We ran r²SCAN+rVV10 on rhombohedral GeSb<sub>2</sub>STe<sub>3</sub> (space group R3m, rhombohedral) and found that its mean atomic volume is 29.2 Å3/atom.
When tetragonal ordered Ni<sub>3</sub>Ge<sub>0.5</sub>Si<sub>0.5</sub> (space group P4/mmm, tetragonal) is calculated with GGA-PBE (remark: doubtful), the density of states within about 0.4 eV of the Fermi energy is 0.568 states/eV per atom.